First-principles data

| Crystal | Case | Theory | Remark | Result |
|---|---|---|---|---|
| (101)-oriented α-cristobalite SiO2 with a single-silanol surface concentration of 4.9 × 10¹⁴ cm⁻² | C atom (in C3H10N, which has no bond to the surface; bonded to 2 H, N and C) of reacted HNEtMe (turned into C3H10N (with H from the slab, with no bond to the surface)), surface coverage 0.61 nm⁻² | HSE06 ΔSCF on r2SCAN+rVV10 geometries | its lab check passed, but had no case like this; other products may be lower | C 1s binding energy (referenced to the vacuum level of the adsorbate-free surface, calibrated to one measured line) 292.17 eV |
| clean Ru(0001) | C atom (bonded to 3 H and Si; one of 3 alike) of intact adsorbed SiMe3(OEt), surface coverage 0.99 nm⁻² | PBEsol ΔSCF on r2SCAN+rVV10 geometries | its lab check passed, but had no case like this; at best metastable, as a reacted form is lower; the hole is probably overscreened in this small cell; a charge-transfer final state, so the main line may lie higher | binding energy of the C 1s photoemission line (zero at the Fermi level, calibrated using one measured line) 285.02 eV |
| Mo(110) slab with a p(2×1) array of O adatoms in threefold-coordinated hollows (½ monolayer) | C atom (bonded to 2 H and 2 C; 1.7 Å above the adsorbate-free surface's top heavy atom) of intact adsorbed 3-hexyne, surface coverage 0.89 nm⁻² | r2SCAN ΔSCF on r2SCAN+rVV10 geometries | its lab check passed, but had no case like this; a bond of the surface opens | binding energy of the C 1s photoemission line (zero at the Fermi level, calibrated using one measured line) 284.50 eV |
| bare RuAl(110) | C atom (bonded to 2 O and C, and to Ru of the surface) of intact adsorbed acetic acid, coverage 1.00 per nm² | PBEsol ΔSCF on r2SCAN+rVV10 geometries | its lab check passed, but had no case like this | binding energy of the C 1s photoemission line (zero at the Fermi level, calibrated using one measured line) 286.97 eV |
| monoclinic HfO2 (-111) surface after fluorination (18.3 × 10¹⁴ F atoms/cm²) | C atom (bonded to 3 H and N; one of 2 alike) of intact adsorbed SiMe3(NMe2), surface coverage 0.76 nm⁻² | PBEsol ΔSCF on r2SCAN+rVV10 geometries | its lab check passed, but had no case like this; the surface is metastable, as it has a lower form; a bond of the surface opens | C 1s binding energy (referenced to the vacuum level of the adsorbate-free surface, calibrated to one measured line) 292.57 eV |
| Si(100)-(2×1), with one OH and one H on each dimer, and every OH on the same side of the row | C atom (in a molecule with no bond to the surface; bonded to 2 O and C) of intact adsorbed acetic acid, coverage 0.85 per nm² | PBEsol ΔSCF on r2SCAN+rVV10 geometries | at best metastable, as a reacted form is lower; less sure, as electrons probably drifted into a level that the hole pulls down; a charge-transfer final state, so the main line may lie higher | C 1s binding energy (referenced to the vacuum level of the adsorbate-free surface, calibrated to one measured line) 292.83 eV |
| bare TiN(100) | C atom (bonded to 3 H and C) of intact adsorbed acetic acid, coverage 0.86 per nm² | r2SCAN ΔSCF on r2SCAN+rVV10 geometries | its lab check passed, but had no case like this; the hole is probably overscreened in this small cell; a charge-transfer final state, so the main line may lie higher | binding energy of the C 1s photoemission line (zero at the Fermi level, calibrated using one measured line) 286.98 eV |
| gaseous (3-aminopropyl)triethoxysilane (APTES) | C atom (bonded to 2 H, O and C; one of 3 alike), isolated-molecule calculation | RPBE ΔSCF on r2SCAN+rVV10 geometries | - | C 1s core-electron binding energy (CEBE) relative to vacuum after calibration to a single measured line 291.73 eV; C 1s core-level shift with respect to C bound to 4 H atoms in gaseous CH4 0.89 eV |
| a-Si3N4 with 4.3 NH2/nm² and 4.3 NH/nm² | C atom (in C4F5; bonded to 2 F and C) of reacted hexafluorobutadiene (split into C4F5 (on N) and F (on Si)), surface coverage 0.86 nm⁻² | r2SCAN ΔSCF on r2SCAN+rVV10 geometries | its lab check passed, but had no case like this; one small patch, and a learned potential made the glass; the surface is metastable, as it has a lower form; other products may be lower; less sure, as electrons probably drifted into a level that the hole pulls down | C 1s binding energy (referenced to the vacuum level of the adsorbate-free surface, calibrated to one measured line) 293.60 eV |
| clean Co(0001) | C atom (in C6H5S; bonded to H and 2 C, and to Co of the surface; C-C 1.43 to 1.44 Å, C-surface Co 2.32 Å; one of 2 alike) of reacted PhSH (split into C6H5S (on Co) and H (on Co)), surface coverage 1.19 nm⁻² | PBEsol ΔSCF on r2SCAN+rVV10 geometries | its lab check passed, but had no case like this; other products may be lower | binding energy of the C 1s photoemission line (zero at the Fermi level, calibrated using one measured line) 284.72 eV |
| clean a-Al2O3 slab | C atom (in C2H6Al; bonded to 3 H and Al) of reacted AlMe3 (split into C2H6Al (on Al and O) and CH3 (on Al)), surface coverage 0.90 nm⁻² | r2SCAN ΔSCF on r2SCAN+rVV10 geometries | its lab check passed, but had no case like this; one small patch, and a learned potential made the glass; other products may be lower | C 1s binding energy (referenced to the vacuum level of the adsorbate-free surface, calibrated to one measured line) 289.76 eV |
| clean Ir(111) | C atom (bonded to 3 H and C) of intact adsorbed EtCOOH, surface coverage 0.98 nm⁻² | PBEsol ΔSCF on r2SCAN+rVV10 geometries | its lab check passed, but had no case like this; the hole is probably overscreened in this small cell | binding energy of the C 1s photoemission line (zero at the Fermi level, calibrated using one measured line) 285.18 eV |